DFT results

OsO₂F₄ (P6₁), (0001) in-plane biaxial strain of +1.5% by rVV10 => electron band mass 3.58 m0
K₂CaTa₂O₇ (potassium calcium tantalum oxide) (I4/mmm) by r2SCAN => electron band mass 0.46 m0
K₃AgH₄ (potassium silver hydride) (Imm2) by N12-SX => electron band mass 0.67 m0
MgSiO₃ (P2₁/c), (100) in-plane biaxial strain of +1% by HSE06 => electron band mass 0.43 m0
MgSc₂HfO₆ (magnesium scandium hafnium oxide) (R3) by PBEsol (remark: doubtful) => electron band mass 2.28 m0
hexagonal ZnTiO₃, (0001) in-plane biaxial strain of +2% by PBEsol (remark: doubtful) => electron band mass 3.09 m0
AgC₂N₃ (Cmcm), +2% uniaxial strain parallel to [001] by LAK => electron band mass 0.43 m0
RbSrRhF₆ (rubidium strontium rhodium fluoride) (F-43m) by MN15-L => electron band mass 1.34 m0
PbZnSSe (R3m), at a pressure of 2 GPa by r2SCAN+rVV10 => electron band mass 0.58 m0
C₅H₄N₂O₃Se₂ (P-1), at a pressure of 2 GPa by rVV10 => electron band mass 1.54 m0
K₂CdSiTe₄ (Fmm2), (010) in-plane biaxial strain of +1.5% by PBEsol => electron band mass 0.47 m0
Kr (Fm-3m), at a pressure of 8 GPa by rVV10 => electron band mass 0.33 m0; vs measured: Kr (solid, Fm-3m) at ambient pressure: electron mass 0.5 m_e (from Wannier series of methyl iodide impurity, impurity absorption spectra)